Calculated properties

formula & space group & case & functional & remark & result \\
\hline
cubic Ge (100) surface & Fd$\bar{3}$m & 19.9 Å slab, cut between atomic planes 1.42 Å apart, reconstructed in a cell of 8.03 × 8.03 Å & r²SCAN & on a k-mesh that may miss the band edges & calculated band gap E$_g$ of the slab (surface states included) 0.07 eV \\
Si$_{0.5}$Ge$_{0.5}$(100)-2×1:H (one per dimer atom) + O (0.8 per nm²) & - & recoil ejection of SiHO from the surface, kick along the outward normal to the group SiHO as a whole with ligands that it shared with its neighbours, which has 1 Si-Si, 1 Si-Ge and 1 O-Si bonds to the surface and whose Si lies 1.38 Å below the highest atom, 1.22 nm² cell at 0 K & r²SCAN & on a coarse k-mesh that may miss the band edges & calculated bandgap (E$_g$) of the slab model before recoil momentum is imparted 1.78 eV \\
rearranged form of fluorinated monoclinic HfO2(-111), with F, then modified (O replaced by 2 F: 1.5 per nm²) & - & recoil ejection of HfF5 from the surface, kick along the outward normal to the group HfF5 as a whole with ligands that it shared with its neighbours, which has 2 Hf-O, 1 Hf-F and 5 F-Hf bonds to the surface and whose Hf lies 3.77 Å below the highest atom, 1.31 nm² cell at 0 K & r²SCAN & on a coarse k-mesh that may miss the band edges & calculated bandgap (E$_g$) of the slab model before recoil momentum is imparted 4.95 eV \\
H-terminated Si(110) (initially one H per surface Si) with 7.2 H atoms per nm² replaced by F & - & recoil ejection of F from the surface, kick along the outward normal to the F atom, which has 1 F-Si bond to the surface and lies 0.03 Å below the highest atom, 1.25 nm² cell at 0 K & r²SCAN & on a coarse k-mesh that may miss the band edges & calculated bandgap (E$_g$) of the slab model before recoil momentum is imparted 2.02 eV \\
cubic ZnTe (100) surface & F$\bar{4}$3m & 18.3 Å slab, relaxed in the 1×1 cell, cut between atomic planes 1.53 Å apart, with Zn outermost on one side and Te on the other & r²SCAN & the clean faces are a reconstruction, which may need heat to form; may depend on the slab's thickness; on a k-mesh that may miss the band edges & calculated band gap E$_g$ of the slab (surface states included) 0.00 eV \\
ZrS2 & P-3m1 & (10-10) surface, 1T polytype, 15.9 Å slab, with a stepped cut in a cell of 3.68 × 11.71 Å & r²SCAN+rVV10 & on a k-mesh that may miss the band edges & calculated band gap E$_g$ of the slab (surface states included) 1.48 eV \\